DFT results

1. W atom at the [1-100]-axis symmetric tilt grain boundary on the (11-21) plane of hcp Ru, A = 0.84 nm² per solute: DFT (r2SCAN) (remark: this method missed its lab check) E_seg at the most favorable segregation site, relative to a substitutional site in bulk Ru (negative if bound) -0.17 eV
2. F at the Ru(0001)/TiN(111) coincidence interface with Ti-terminated TiN, solute coverage 1 atom per 1.01 nm², 16:13 coincidence cell, 13.9° rotation, TiN strained 0.3% and 0.3%: DFT (PBEsol) (remark: not checked against measurements; an idealized interface, with no sites tried inside the TiN) E_seg at the most favorable segregation site, relative to a substitutional site in bulk Ru (negative if bound) -3.62 eV